tetragonal Na₂HI (space group No. 129) by r²SCAN → ab-plane effective electron mass 0.51 m0, effective mass of electrons along the crystallographic c axis 0.53 m0
K2CoAgH6 (space group P-3m1) by r²SCAN → ab-plane effective electron mass 1.1 m0, effective mass of electrons along the crystallographic c axis 0.55 m0
monoclinic Na₃Er₂TmO₆ (space group No. 12) by r²SCAN → electron effective mass along the b axis 0.40 m0, electron effective mass along the a axis 0.40 m0, conduction-band effective mass normal to the (001) plane 0.44 m0
hexagonal BaCa₃Te₄ (space group No. 194) by r2SCAN+rVV10 → ab-plane effective electron mass 0.53 m0, effective mass of electrons along the crystallographic c axis 0.42 m0
monoclinic C₁₄H₁₁O₄Rb (space group No. 15) by r2SCAN+rVV10 → electron effective mass along the b axis 2.4 m0, effective mass of electrons at an angle of 2° to the crystallographic c axis 3.3 m0, effective mass of electrons at an angle of 2° to the normal of the (100) plane 33 m0
SrLaAsO (space group Pmc21) by r2SCAN+rVV10 → effective mass of electrons along the crystallographic c axis 0.28 m0, electron effective mass along the a axis 0.35 m0, electron effective mass along the b axis 0.55 m0
YSb3O9 (space group P21/m) by r²SCAN → conduction-band effective mass normal to the (001) plane 0.38 m0, electron effective mass along the a axis 0.44 m0, electron effective mass along the b axis 0.45 m0
orthorhombic strontium magnesium tetrafluoride (SrMgF₄) (space group No. 36) by r²SCAN → electron effective mass along the b axis 0.53 m0, effective mass of electrons along the crystallographic c axis 0.58 m0, electron effective mass along the a axis 0.62 m0
CuCoIrO6 (space group P31c) by r2SCAN+U → ab-plane effective electron mass 2.9 m0, effective mass of electrons along the crystallographic c axis 9.2 m0
orthorhombic SmBiW₂O₉ (space group No. 62) by r²SCAN → effective mass of electrons along the crystallographic c axis 0.82 m0, electron effective mass along the b axis 1.4 m0
orthorhombic K₂CuBr₂Cl₂ (space group No. 65) by r2SCAN+rVV10 → electron effective mass along the a axis 2.2 m0, electron effective mass along the b axis 5.8 m0
rhombohedral NaIn₂PuI₆ (space group No. 146) by r2SCAN+rVV10 → ab-plane effective electron mass 24 m0, effective mass of electrons along the crystallographic c axis 16 m0
triclinic C₁₆H₁₂N₂NiO₈S₄ (space group No. 2) by r2SCAN+rVV10 → me* at 17° from [11̄1] 3.5 m0, me* at 16° from [11̄1̄] 7.9 m0, me* at 26° from [110] 21 m0
orthorhombic dicesium carbonate (Cs₂CO₃) (space group No. 62) by r²SCAN → electron effective mass along the a axis 0.50 m0, electron effective mass along the b axis 0.63 m0, effective mass of electrons along the crystallographic c axis 0.66 m0
trigonal CsTl₂Sb₂Cl₉ (space group No. 164) by r2SCAN+rVV10 → ab-plane effective electron mass 0.93 m0, effective mass of electrons along the crystallographic c axis 0.55 m0
triclinic C₁₆H₁₄CdO₇ (space group No. 2) by r2SCAN+rVV10 → me* at 17° from [11̄0] 3.4 m0, electron effective mass me* at 18° from a 11 m0
monoclinic RbPaOCl₄ (space group No. 12) by r2SCAN+rVV10 → electron effective mass along the b axis 14 m0
monoclinic CaAcAlS₄ (space group No. 11) by r²SCAN → effective mass of electrons along the crystallographic c axis 0.38 m0, electron effective mass m* parallel to the reciprocal axis a* 0.51 m0, electron effective mass along the b axis 0.71 m0
monoclinic Ca₂ZnN₂ (space group No. 12) by r²SCAN → effective mass of electrons at an angle of 11° to the normal of the (100) plane 0.23 m0, effective mass of electrons at an angle of 11° to the crystallographic c axis 0.29 m0, electron effective mass along the b axis 0.50 m0
Mn3OF5 (space group C2/m) by r2SCAN+U → me* (22° from c*) 2.7 m0, me* at 8° from [101̄] 6.9 m0
InSbO4 (space group Cmmm) by r²SCAN → effective mass of electrons along the crystallographic c axis 0.20 m0, electron effective mass along the a axis 0.22 m0, electron effective mass along the b axis 0.28 m0
orthorhombic Rb₈Sb₂Se (space group No. 71) by r2SCAN+rVV10 → electron effective mass along the a axis 0.19 m0, effective mass of electrons along the crystallographic c axis 0.21 m0, electron effective mass along the b axis 0.23 m0
monoclinic Pb₃S₂Cl₂ (space group No. 12) by r2SCAN+rVV10 → electron effective mass along the b axis 0.31 m0, effective mass of electrons at an angle of 9° to the crystallographic c axis 0.54 m0, effective mass of electrons at an angle of 9° to the normal of the (100) plane 2.3 m0
tetragonal RaY₂PdO₅ (space group No. 127) by r²SCAN → ab-plane effective electron mass 9.4 m0, effective mass of electrons along the crystallographic c axis 1.7 m0
trigonal Nb₃AtBr₇ (space group No. 156) by r2SCAN+rVV10 → ab-plane effective electron mass 5.3 m0, effective mass of electrons along the crystallographic c axis 11 m0
trigonal AcAlV₂O₈ (space group No. 164) by r²SCAN → ab-plane effective electron mass 4.6 m0, effective mass of electrons along the crystallographic c axis 9.5 m0
monoclinic Cr(NH₃)₄ICl₂ (space group No. 12) by r2SCAN+U+rVV10 → effective mass of electrons at an angle of 14° to the normal of the (100) plane 14 m0, effective mass of electrons at an angle of 14° to the crystallographic c axis 20 m0, electron effective mass along the b axis 28 m0
rhombohedral indium(II) sulfide (InS) (space group No. 160) by r²SCAN → ab-plane effective electron mass 0.29 m0, effective mass of electrons along the crystallographic c axis 0.64 m0 [lab value: InS (orthorhombic, Pnnm): electron mass = 0.4 m_e]
monoclinic C₁₆H₁₈O₄ (space group No. 14) by r2SCAN+rVV10 → electron effective mass along the b axis 0.79 m0, effective mass of electrons along the crystallographic c axis 3.2 m0
rhombohedral NaTl₂VBr₆ (space group No. 148) by r2SCAN+U+rVV10 → ab-plane effective electron mass 5.2 m0, effective mass of electrons along the crystallographic c axis 2.5 m0
monoclinic Li₂CrVS₄ (space group No. 12) by r²SCAN → effective mass of electrons along the crystallographic c axis 1.3 m0, electron effective mass along the b axis 9.4 m0, electron effective mass m* parallel to the reciprocal axis a* 23 m0
triclinic C₁₂H₃₂Cl₂MgN₄O₆ (space group No. 2) by r2SCAN+rVV10 → me* at 21° from [101̄] 2.5 m0, me* at 19° from [111] 2.9 m0, conduction-band effective mass at 15° to the b direction 3.6 m0